DFT results

Task: estimate the r2SCAN+U result for the (010) surface of Y₂FeCrO₆ (space group P2₁/c) (terminated by 2 O, with Y beneath).
Answer: ESS − EV (filled surface states) 0.28 eV and mean in-plane tensile surface stress 0.7 N/m